Simulation summary

KCeON (R3m) by r²SCAN -> electron occupation of the 2p subshell per oxygen atom 4.8, centre of gravity of the occupied O 2p states with respect to the top of the valence band -2.42 eV, electron occupation of the 2p subshell per nitrogen atom 3.9, centre of gravity of the occupied N 2p states with respect to the top of the valence band -0.69 eV
La6Si2PBr3 (C2/m) by r2SCAN+rVV10 -> electron occupation of the 3p subshell per phosphorus atom 3.7, occupied P 3p band center relative to the Fermi level -2.88 eV, electron occupation of the 4p subshell per bromine atom 5.2, occupied Br 4p band center relative to the Fermi level -6.18 eV
YNi2Ga2 (P4/nmm) by r²SCAN -> electron occupation of the 4p subshell per gallium atom 2.4, occupied Ga 4p band center relative to the Fermi level -2.95 eV
Ni2In-type dicobalt germanide by r²SCAN -> electron occupation of the 3d subshell per cobalt atom 7.9, occupied Co 3d band center relative to the Fermi level -2.00 eV, electron occupation of the 4s subshell per germanium atom 1.4, occupied Ge 4s band center relative to the Fermi level -9.93 eV, electron occupation of the 4p subshell per germanium atom 3.1, occupied Ge 4p band center relative to the Fermi level -4.65 eV
YZrF7 (P21) by r²SCAN -> electron occupation of the 4d subshell per yttrium atom 0.9, centre of gravity of the occupied Y 4d states with respect to the top of the valence band -2.38 eV, electron occupation of the 4d subshell per zirconium atom 1.5, centre of gravity of the occupied Zr 4d states with respect to the top of the valence band -2.82 eV, electron occupation of the 2p subshell per fluorine atom 5.6, centre of gravity of the occupied F 2p states with respect to the top of the valence band -1.65 eV
HfSe2S (P21/m) by r2SCAN+rVV10 -> electron occupation of the 5d subshell per hafnium atom 2.7, electron occupation of the 4p subshell per selenium atom 4.2, centre of gravity of the occupied Se 4p states with respect to the top of the valence band -2.88 eV, electron occupation of the 3p subshell per sulfur atom 4.6, centre of gravity of the occupied S 3p states with respect to the top of the valence band -2.93 eV
Y3Ni2Al7 (R-3m) by r²SCAN -> electron occupation of the 4d subshell per yttrium atom 2.2, occupied Y 4d band center relative to the Fermi level -1.94 eV, electron occupation of the 3d subshell per nickel atom 9.0, occupied Ni 3d band center relative to the Fermi level -1.95 eV, electron occupation of the 3p subshell per aluminum atom 2.3, occupied Al 3p band center relative to the Fermi level -3.18 eV
Pd6InSb (P4/mmm) by r²SCAN -> electron occupation of the 5s subshell per antimony atom 1.6, occupied Sb 5s band center relative to the Fermi level -9.75 eV, electron occupation of the 5p subshell per antimony atom 3.0, occupied Sb 5p band center relative to the Fermi level -4.88 eV
In3GeO6 (Cmc21) by r²SCAN -> electron occupation of the 4p subshell per germanium atom 1.0, occupied Ge 4p band center relative to the Fermi level -7.84 eV, electron occupation of the 2p subshell per oxygen atom 4.9, occupied O 2p band center relative to the Fermi level -6.20 eV
TmRh3B (Pm-3m) by r²SCAN -> electron occupation of the 5d subshell per thulium atom 1.9, occupied Tm 5d band center relative to the Fermi level -2.69 eV, electron occupation of the 4d subshell per rhodium atom 8.3, occupied Rh 4d band center relative to the Fermi level -2.63 eV, electron occupation of the 2p subshell per boron atom 2.4, occupied B 2p band center relative to the Fermi level -4.46 eV
PbAm2Si2S8 (Cc) by r²SCAN -> electron occupation of the 3p subshell per silicon atom 2.2, electron occupation of the 3p subshell per sulfur atom 4.6, centre of gravity of the occupied S 3p states with respect to the top of the valence band -2.39 eV
FeRu2Ir6 (C2/m) by r²SCAN -> electron occupation of the 3d subshell per iron atom 6.5, occupied Fe 3d band center relative to the Fermi level -3.45 eV, electron occupation of the 4d subshell per ruthenium atom 7.2, occupied Ru 4d band center relative to the Fermi level -3.25 eV, electron occupation of the 5d subshell per iridium atom 7.8, occupied Ir 5d band center relative to the Fermi level -3.86 eV
FrNaCdSe2 (I-4m2) by r2SCAN+rVV10 -> electron occupation of the 4d subshell per cadmium atom 10, centre of gravity of the occupied Cd 4d states with respect to the top of the valence band -7.83 eV, electron occupation of the 4p subshell per selenium atom 5.2, centre of gravity of the occupied Se 4p states with respect to the top of the valence band -1.18 eV
Pd12CuSn3 (P4/mmm) by r²SCAN -> electron occupation of the 5p subshell per tin atom 2.4, occupied Sn 5p band center relative to the Fermi level -4.25 eV
NiGaCm3S7 (P63) by r²SCAN -> electron occupation of the 3d subshell per nickel atom 8.5, centre of gravity of the occupied Ni 3d states with respect to the top of the valence band -2.21 eV, electron occupation of the 4s subshell per gallium atom 0.9, centre of gravity of the occupied Ga 4s states with respect to the top of the valence band -7.79 eV, electron occupation of the 4p subshell per gallium atom 1.7, Cm 6d electron count per atom (filled states) 1.9
Hg(NO3)(OH) (P21/c) by r2SCAN+rVV10 -> electron occupation of the 5d subshell per mercury atom 9.8, centre of gravity of the occupied Hg 5d states with respect to the top of the valence band -4.80 eV, electron occupation of the 2p subshell per nitrogen atom 1.8, centre of gravity of the occupied N 2p states with respect to the top of the valence band -7.75 eV, electron occupation of the 1s subshell per hydrogen atom 0.3, centre of gravity of the occupied H 1s states with respect to the top of the valence band -6.59 eV